RPBE run on Cu3Au-type MnNi₃, -2.25% biaxial strain in the (001) plane finished: net magnetic moment = 1.17 μB/atom; vs measured: unstrained MnNi3 (Pm-3m): saturation moment per atom 1.015 μB (ordered, annealed 3 weeks at 470 C, extrapolated to infinite field and 0 K, specific magnetization)